{"compound": "calcium magnesium lead phosphide (CaMgPb2P4)", "space_group": "#82", "system": "3 + 3 superlattice", "method": "HSE06 hybrid DFT", "computed Eg [eV]": 1.20}
{"compound": "lanthanum cerium copper silicide (LaCeCu2Si2)", "space_group": "#164", "system": "1 + 1 superlattice", "method": "r2SCAN meta-GGA", "density of electronic states g(E) within roughly 0.4 eV on either side of the Fermi level [states/eV per atom]": 1.476, "near-EF spin polarization [%]": 53.90, "maximum local spin moment [Bohr magnetons]": 0.460}
{"compound": "lithium ytterbium silver phosphide (LiYbAg2P2)", "space_group": "#164", "method": "GGA-PBEsol", "V/N [A^3/atom]": 16.7}
{"compound": "platinum indium gallium silicide (Pt2InGaSi2)", "space_group": "#115", "system": "1 + 1 superlattice", "method": "r2SCAN meta-GGA", "calculated density [g/cm³]": 9.855, "mean nearest-neighbor separation [Å]": 2.543, "unit-cell parameter a [Å]": 4.160, "lattice parameter c [Å]": 6.143, "average nearest-neighbor distance around Ga (CN = 10) [Å]": 2.890, "average nearest-neighbor distance around In (CN = 10) [Å]": 2.890}
{"compound": "AlGaS2Te", "space_group": "#44", "system": "1 + 1 superlattice", "method": "AM05", "remark": "doubtful", "direction-averaged hole mass mh (harmonic mean) [m₀]": 1.771}
{"compound": "CoPd3 intermetallic", "space_group": "#194", "method": "AM05", "net magnetic moment μ [Bohr magnetons per atom]": 0.79, "experiment": "CoPd3 (phase not stated): saturation moment per atom = 0.84 μB"}
{"compound": "CsAuSeS", "space_group": "P2/m", "system": "4 + 4 superlattice", "method": "MS1", "me* [m₀]": 0.60}
{"compound": "AlGaSSe2", "space_group": "#44", "system": "1 + 1 superlattice", "method": "PET-OMat-S (machine-learned potential)", "Hill shear modulus [GPa]": 19.25, "Young's modulus E in the Hill approximation [GPa]": 46.75, "highest Gamma-point phonon wavenumber of the calculated cell [1/cm]": 467.2, "Poisson's ratio (Hill)": 0.215, "longitudinal sound velocity vl (polycrystalline) [km/s]": 3.978, "shear sound speed (polycrystalline) [km/s]": 2.398}
{"compound": "NiAgIn4 intermetallic", "space_group": "#125", "system": "1 + 1 superlattice", "method": "DFT-LDA", "density of electronic states g(E) within roughly 0.4 eV on either side of the Fermi level [states/eV per atom]": 0.473}
{"compound": "HfTiCo2Pd2In2", "space_group": "#99", "system": "1 + 1 superlattice", "method": "v2-sregTM", "density of electronic states g(E) within roughly 0.4 eV on either side of the Fermi level [states/eV per atom]": 0.565, "near-EF spin polarization [%]": 10.76, "maximum local spin moment [Bohr magnetons]": 0.940}
{"compound": "Sr2Sb2O4BrCl", "space_group": "#6", "system": "1 + 1 superlattice", "method": "MACE-MPA-0 (machine-learned potential)", "bulk elastic modulus [GPa]": 35}
{"compound": "CoAgCu4 intermetallic", "space_group": "#38", "system": "1 + 1 superlattice", "method": "optB88-vdW", "density of electronic states g(E) within roughly 0.4 eV on either side of the Fermi level [states/eV per atom]": 0.672, "near-EF spin polarization [%]": -49.06, "maximum local spin moment [Bohr magnetons]": 1.357}